Simulation summary

## PaPuGe2O8 (space group No. 119)
r2SCAN results
effective density of valence states at 300 K: 1.1e+21 per cm³
distance to the next valence band of its spin: 0.12 eV